DFT results

* SrCuSi (P2_13, no. 198): r2SCAN cell volume per atom 22.1 Å^3/atom
* LuPt2Au (P4/mmm, no. 123): r2SCAN cell volume per atom 17.2 Å^3/atom
* Tl2SrF4 (P-3m1, no. 164): r2SCAN cell volume per atom 20.9 Å^3/atom
* kesterite Cu2ZnGeS4 (I-4): r2SCAN+rVV10 cell volume per atom 18.3 Å^3/atom
* InCl3 (P63/mcm): r2SCAN+rVV10 cell volume per atom 27.4 Å^3/atom
* TiSb12O20 (I23, no. 197): r2SCAN cell volume per atom 15.1 Å^3/atom
* AcAu (Pm-3m): r2SCAN cell volume per atom 29.6 Å^3/atom
* LN-type zinc metatitanate: r2SCAN cell volume per atom 10.3 Å^3/atom
* Mg2Zr2Se3S2 (P-3m1, no. 164): PBE cell volume per atom 22.6 Å^3/atom
* ScTh2SiN5 (Imma, no. 74): r2SCAN cell volume per atom 13.4 Å^3/atom
* Cs2TeSeS (P2_1, no. 4): r2SCAN+rVV10 cell volume per atom 37.1 Å^3/atom
* Bi2TaSbO8 (P-1): HSE06 cell volume per atom 13.7 Å^3/atom
* LiMgSCl (P4/nmm, no. 129): r2SCAN cell volume per atom 17.3 Å^3/atom
* Li2SrCu2As2 (R-3m, no. 166): r2SCAN cell volume per atom 17.8 Å^3/atom
* ScBeB (P-6m2): r2SCAN+rVV10 cell volume per atom 11.8 Å^3/atom
* NaTl2ScCl6 (Fm-3m, no. 225): r2SCAN cell volume per atom 27.2 Å^3/atom